| Compound | Symmetry | System | Method | Remark | Result |
|---|---|---|---|---|---|
| cubic In2O3 | - | complex of C at the O position and H in an interstitial position (C_O–H_i), charge 0, spin 1/2, about C1 symmetry, nucleus: In with 5 O at 2.15 to 2.26 Å, 1 C at 2.16 Å and 1 H at 2.41 Å, 2.16 Å from the atom with the most spin | DD-PBE0 on HSE06 geometries | this charge is never the stable one | e²Qq/h of ¹¹⁵In -309 MHz; spin-up minus spin-down electron count in the atom's Voronoi cell 0.010 electrons |
| the gas-phase dissociative electron attachment e⁻ + ScH(tBu)2 → ScH(tBu) + tBu⁻ | - | - | PBE0-D3(BJ)//ωB97X-D3(BJ) | not checked against measurements | reaction threshold energy from thermochemistry at 0 K 2.72 eV |
| H interstitial in amorphous In-Mg-O (In:Mg = 5:1) | - | EF at the CBM, referenced to ½H2 | HSE | a learned potential made the glass; not checked against measurements | SD over samples of the formation energy at the ground-state site, q = +1 0.17 eV; standard deviation across samples of the formation energy at the most stable site in charge state -1 (hydride only for charge -1) 0.13 eV |
| Al | Fm-3m | randomly placed Zr atoms on Al sites, 12.0 per 100 lattice sites | LDA on PBEsol geometries | - | density of states at the Fermi level 0.47 states/(eV atom) |